ytterbium palladium boride (YbPd$_{3}$B$_{2}$) [P6/mmm]
functional: GGA-PBEsol
volume: 13.3 Å³ per atom